DFT results

At the r²SCAN+rVV10 level, Tl2SeS in Fmmm shows a shear modulus μ of 15 GPa and a modulus of elasticity in tension of 39 GPa.
At the r²SCAN level, Y16Hf15MoO56 in R-3m shows a theoretical density of 7.42 g/cm^3, an energy relative to competing phases of 39 meV per atom and an E_coh of 7.48 eV per atom.
According to r²SCAN, ErFe5Al7 in Imm2 has a V/N of 14.4 Å3/atom.
According to optB86b-vdW, chalcopyrite lithium aluminum ditelluride has a ΔE_f of -0.71 eV per atom.
At the r²SCAN level, sodium zinc orthosilicate in Pc shows a magnetic moment of 0.00 μ_B/atom.
At the band alignment in G0W0 (on r²SCAN's bands) level, the Ba2Bi2O5 (100) surface in P21/c shows an ionization energy (G0W0) of 5.78 eV, an E_vac − E_CBM (G_0W_0) of 2.57 eV, a hole barrier height Φ_h from GaAs (G0W0, most stable facet) of 0.05 eV, a minimum carrier injection barrier from GaAs in G0W0 of 0.05 eV and a ΔE_c relative to GaAs (G0W0, most stable surface) of 1.60 eV.
At the HSE06 level, CdGa2SnAs4 in I-42m shows a calculated bandgap of 0.63 eV.
At the HSEsol level, Ag4Zn7BeIn4Te16 in I-4 shows a calculated bandgap of 1.57 eV.
According to r²SCAN, RbTl3(IO3)6 in P-1 has a bulk elastic modulus of 29 GPa.
According to the study of doping limits (r²SCAN, against HSE06's band edges), Ga3O3N in Imm2 has an E_F − E_V at the p-type doping limit of 2.66 eV and a depth of the n-type pinning level below the bottom of the conduction band of -0.17 eV.
At the r²SCAN level, PdAg2 in C2/m shows a magnetic moment of 0.00 μ_B/atom.
At the RPBE level, the tetratin triphosphide (0001) surface in R-3m shows a RPBE adsorption energy of H of 0.31 eV, a RPBE adsorption energy of OH of 0.24 eV and a ΔE(*H) − ΔE(*OH) (GGA-RPBE) of 0.07 eV.
At the r²SCAN level, the Mn5Fe5Ga2 (001) surface in C2/m shows an E_surf of 1.81 J/m2.
At the r²SCAN+rVV10 level, YAlSi in I41md (no spin) shows a ΔE_f of -0.68 eV per atom.
According to G0W0 from r²SCAN (with r²SCAN's spin-orbit coupling added), AgMg2GaS4 in I-42m has a calculated smallest direct gap from G0W0 with spin-orbit coupling of 3.80 eV and a calculated direct QP gap minus fundamental QP gap (G_0W_0, SOC included) of 0.10 eV.
At the r²SCAN+U level, GaTiF6 in P-1 shows a shear modulus μ of 33 GPa and a modulus of elasticity in tension of 72 GPa.
At the r²SCAN+rVV10 level, W7MoSe16 in P-6m2 shows a ΔE_f of -0.63 eV per atom.
According to r²SCAN, a neutral vacant osmium site (VOs) in ReOs3 in P63/mmc has a total magnetic moment change ΔM upon vacancy formation of 0.00 μ_B.
At the r²SCANh level, Lu16O15Se8S in Cm shows a ΔE_f of -3.28 eV per atom.
According to r²SCAN+rVV10, PbZnB2O5 in C2 has a bulk elastic modulus of 66 GPa.
According to r²SCAN+rVV10, MgNi7C32O32 in R3 has a theoretical density of 1.94 g/cm^3, an energy relative to competing phases of 493 meV per atom, an E_coh of 5.80 eV per atom and a total density of states (TDOS) at E_F of 0.16 per eV per atom.
According to RPBE, TiRu4Al3 in I4/mmm has a RPBE adsorption energy of H of -0.76 eV.
At the r²SCAN level, Ca2Zr3O8 in C2/m shows an ε_STH − ε_VBM of 2.16 eV and a self-trapping energy E_ST of a hole of 0.784 eV.
At the r²SCAN+rVV10 level, a neutral vacant sulfur site (VS) in CsNdS2 in P63/mmc (S-rich) shows a ΔE_f of 4.98 eV.
At the r²SCAN+rVV10 level, Sc4TiCo5 in P4/mmm shows a theoretical density of 5.85 g/cm^3, an energy relative to competing phases of 6 meV per atom, an E_coh of 4.99 eV per atom and a total density of states (TDOS) at E_F of 0.35 per eV per atom.
According to r²SCAN, Ca16TiSi7O32 in P1 has a theoretical density of 3.34 g/cm^3, an energy relative to competing phases of 23 meV per atom and an E_coh of 6.20 eV per atom.
At the r²SCAN level, Ti8CN3 in Cmmm shows a theoretical density of 4.85 g/cm^3, an energy relative to competing phases of 0 meV per atom, an E_coh of 6.24 eV per atom and a total density of states (TDOS) at E_F of 0.45 per eV per atom.
At the r²SCAN level, Mn3Co4Si in I4/mmm shows a shear modulus μ of 127 GPa and a modulus of elasticity in tension of 319 GPa.
At the r²SCAN level, cubic strontium nickelate shows a V/N of 10.9 Å3/atom.
At the r²SCAN level, CdInSbTe in Pmm2 shows a ΔE_f of -0.35 eV per atom.
According to the study of a defect (r²SCAN, against HSE06's band edges, with one trapped carrier's self-interaction removed), lead incorporated on the tellurium sublattice (PbTe) in SrTe3O8 in P42/m has a defect formation energy for a midgap Fermi level, minimized over the allowed atomic chemical potentials of 1.17 eV.
According to r²SCAN, with faces that a learned potential relaxed and DFT didn't, Ba5Ga6O14 in Cmc21 has a nanoparticle formation energy ΔE_f at a size of 5 nm, using slab models relaxed only with a machine-learned interatomic potential of -2.379 eV per atom.